## Ag (111), 7.0 Å film
SCC-DFTB (tight binding) results
surface formation energy: 1.07 J/m2
experiment: Ag (Fm-3m): mean surface energy = 1.14 J/m² (crystal-vapour)

## tetragonal V2MnFe (space group P4/mmm, #123)
PBEsol results
N(E) within ~0.2 eV of EF: 0.953 states/eV per atom
Fermi-surface average of vF: 2.533 10⁵ m/s
spin polarization P close to the Fermi level: 42.11 %
largest on-site spin moment: 0.684 Bohr magnetons

## tetragonal Fe2CoNi (110) (space group P4/mmm, #123), 8.1 Å film
WC results
net spin moment: 1.99 μ_B/atom

## CsRbLiInCl6 (space group F-43m)
LDA results
remark: doubtful: it includes the strain energy of another functional's geometry
Rb2LiInCl6–Cs2LiInCl6 mixing energy (Fm-3m endmembers as reference): 0.973 meV per atom